- Cs2Se in Pnma: r2SCAN+rVV10 magnetic moment 0.00 Bohr magnetons per atom
- Al2SnO5 in Cmcm, No. 63: PBE0 magnetic moment 0.00 Bohr magnetons per atom
- YTaC2 in R-3m, No. 166: r2SCAN+rVV10 magnetic moment 0.00 Bohr magnetons per atom
- CaGdMg2 in Fm-3m: r2SCAN+rVV10 magnetic moment 0.00 Bohr magnetons per atom
- Zr4GaC2 in P6_3/mmc, No. 194: r²SCAN magnetic moment 0.00 Bohr magnetons per atom
- YAlN2 in Pna2_1, No. 33: HSE06 magnetic moment 0.00 Bohr magnetons per atom
- HgCd7Si8As4P12 in P1: r2SCANh magnetic moment 0.00 Bohr magnetons per atom
- hexagonal FeGe: r²SCAN (remark: the magnetic order is undecided) magnetic moment 0.00 Bohr magnetons per atom [experiment: FeGe (B20, P213): saturation moment per atom 0.5 μB (bulk, field-saturated helimagnet)]